Calculated properties

Crystal, Symmetry, Method, Calculated widest band gap in the vicinity of the Fermi level [eV], Calculated energy of the lowest unoccupied state relative to the highest occupied state [eV], expt.
chalcopyrite cadmium silicon diarsenide, "I-42d, tetragonal", mBJ, 1.461, 1.461, "band gap = 1.55 eV (chalcopyrite, at Γ)"
wurtzite cadmium(II) selenide, -, GAM, 0.515, 0.515, band gap = 1.7 eV (300 K)